Computed values

Task: estimate the HSE06 result for NbAl3 (P4/mmm).
Answer: volume 16.6 Å³/atom

Task: estimate the rSCAN result for ZrAuAg2 (I4/mmm).
Answer: volume 18.2 Å³/atom

Task: estimate the r2SCAN result for Sc2InGaN4 (P4mm).
Answer: volume 11.4 Å³/atom

Q: What does HSE06 give for Cu2InAlS2Se2 (P1)?
A: The volume is 21.7 Å³/atom.

Q: What does r2SCAN+SOC give for ScCuZn2 (Fm-3m)?
A: The volume is 14.9 Å³/atom.

Task: estimate the PBEsol result for Sr3NF3 (P21/m).
Answer: volume 18.3 Å³/atom

Task: estimate the HSE06 result for Na3LiSr2Se4 (Cm).
Answer: volume 26.9 Å³/atom

Q: What does r2SCAN give for LiMgTlO3 (Imm2)?
A: The volume is 11.1 Å³/atom.

Task: estimate the HSE06 result for NaAlHfPbO6 (R3).
Answer: volume 11.8 Å³/atom

Q: What does HISS give for AcLuSe3 (Cmcm)?
A: The volume is 27.9 Å³/atom.

Q: What does r2SCAN+D3(BJ)-ATM give for Sr2ZnO3 (Pnma)?
A: The volume is 14.4 Å³/atom.

Task: estimate the LDA result for TiWGe4 (F222).
Answer: volume 14.9 Å³/atom

Task: estimate the LDA result for TiRhNiCu (Pmmm).
Answer: volume 12.1 Å³/atom

Task: estimate the LDA result for K2Na2SiO4 (C2/m).
Answer: volume 13.0 Å³/atom

Q: What does r2SCAN+D3(BJ)-ATM give for Ca2Pt5AuAl4 (Cmmm)?
A: The volume is 17.7 Å³/atom.

Task: estimate the HISS result for TiCo3B (Pm-3m).
Answer: volume 10.1 Å³/atom

Task: estimate the PBEsol result for FrCsPtH2 (Cmcm).
Answer: volume 25.4 Å³/atom

Q: What does PET-OMat-S (machine-learned potential) give for Pt8Sn (I4/mmm)?
A: The volume is 16.0 Å³/atom.

Q: What does r2SCAN+SOC give for ZrPd2Au (I4/mmm)?
A: The volume is 16.7 Å³/atom.

Task: estimate the r2SCAN-L result for InGaAsP (P-4m2) (-0.75% uniaxial strain along [001]).
Answer: volume 24.3 Å³/atom

Task: estimate the PBEsol result for In3AlSb4 (Pm).
Answer: volume 33.1 Å³/atom

Task: estimate the r2SCAN+SOC result for BaZnIn3 (I4mm).
Answer: volume 27.4 Å³/atom

Q: What does PBEsol give for MnCo7 (Fm-3m)?
A: The volume is 10.4 Å³/atom.

Q: What does r2SCAN+rVV10 give for La2NiZnC (P4/mmm)?
A: The volume is 20.9 Å³/atom.